With PET-OMAD-S+D3(BJ) (machine-learned potential), we obtain for In$_{2}$Ga$_{4}$NP$_{4}$As (space group P1, triclinic) (-1% biaxial strain in the (100) plane) a lowest optical phonon at the zone centre (negative if imaginary) of 52.07 cm⁻¹.
Calculations on InGaB$_{2}$N$_{4}$ (space group I$\bar{4}$2m, tetragonal) with PET-OMat-S (machine-learned potential) yield an elastic constant C44 of 148.3 GPa, a Poisson's ratio (Hill average) of 0.244, a Vickers hardness (empirical estimate) of 20.31 GPa, a longitudinal speed of sound in a polycrystal of 8.282 km/s, a transverse speed of sound in a polycrystal of 4.817 km/s and an elastic Debye temperature of 754.2 K.
Calculations on MgY$_{2}$F$_{8}$ (space group C2/m, monoclinic) with PET-OMat-S (machine-learned potential) yield a volume of 13 Å³/atom.
Calculations on InS (indium monosulfide) (space group Pnnm, orthorhombic) (+1% biaxial strain in the (100) plane, other dimensions held) with r2SCAN+rVV10 yield an energy relative to the unstrained cell of 1.784 meV/atom and a mean in-plane stress, positive in tension of 1.172 GPa.
With r2SCAN, we obtain for BaAgGe$_{3}$ (space group I4mm, tetragonal) a resistivity from phonons at 300 K (in the basal plane) of 14.30 μΩ cm, a resistivity from phonons at 300 K (along c) of 107.8 μΩ cm, an electron-phonon coupling constant λ of 0.386 and an electrons' mean free path at 300 K of 10.63 nm.
With HSE06, we obtain for Pd$_{3}$CuIn$_{2}$ (space group P4/mmm, tetragonal) a theoretical band gap of 0.0 eV.
With PBEsol, we obtain for In$_{3}$GaAsBi$_{3}$ (space group R3m, rhombohedral) (remark: metallic, and in good metals electrons carry most of the heat; the lattice part leaves out scattering by electrons, so may be too high) a lowest optical phonon at the zone centre (negative if imaginary) of 20.40 cm⁻¹, a mean lattice thermal conductivity at 300 K of 2.231 W/(m K), a lattice thermal conductivity across the c axis at 300 K of 2.537 W/(m K) and a mean lattice thermal conductivity at 300 K with a single isotope of each element of 2.233 W/(m K).
With PBEsol, we obtain for HfZr$_{2}$O$_{3}$ (space group P$\bar{6}$2c, hexagonal) an energy of formation of -2.7 eV/atom.
With vdW-DF-cx, we obtain for Ti$_{3}$IrAgIn$_{3}$ (space group P$\bar{6}$, hexagonal) a volume of 18 Å³/atom.
Calculations on Ca$_{2}$AlNO$_{2}$ (space group Cmc2$_{1}$, orthorhombic) with PBE0 yield a volume of 15 Å³/atom.
Calculations on InGeO3 (space group P-31m) with r2SCAN+D3(BJ) yield a hole mass (harmonic mean over directions) of 0.847 m_e.
Calculations on SrPt$_{2}$B$_{2}$C (space group I4/mmm, tetragonal) with PBEsol yield a resistivity times mean free path, ρλ (in the basal plane) of 28.80 10⁻¹⁶ Ω m², a resistivity times mean free path, ρλ (along c) of 21.21 10⁻¹⁶ Ω m², a Poisson's ratio (Hill average) of 0.314, a longitudinal speed of sound in a polycrystal of 5.198 km/s, a transverse speed of sound in a polycrystal of 2.705 km/s and an elastic Debye temperature of 381.2 K.
Calculations on SnIn2Te4 (space group R-3m) with LDA (remark: without LO-TO splitting) yield a top optical phonon of 153 cm-1.
With PBEsol, we obtain for AlNbO$_{4}$ (aluminum niobate) (space group F$\bar{4}$3m, cubic) (at 2 GPa) a lowest optical phonon at the zone centre (negative if imaginary) of -67.92 cm⁻¹, a mean electronic relative permittivity of 2.314, a long-wavelength refractive index (mean over directions) of 1.521 and a birefringence (extraordinary less ordinary index) of 0.000.
With PBEsol, we obtain for GaAl2P2As (space group Imm2) an energy of formation of -0.5 eV/atom.
Calculations on rhombohedral perovskite LaCuO$_{3}$ (+1.2% uniaxial strain along [11-20]) with WC yield a density of states within about 0.2 eV of the Fermi level of 0.275 states/eV per atom, an energy relative to the unstrained cell of 0.239 meV/atom and a uniaxial stress, positive in tension of 1.249 GPa.